Simulation summary

compound & space group & method & lowest optical phonon frequency at Γ (imaginary shown as negative) [1/cm] \\
\hline
Ba3Mg2Cu2As4 & No. 164 & DFT (PBEsol) & 47.72 \\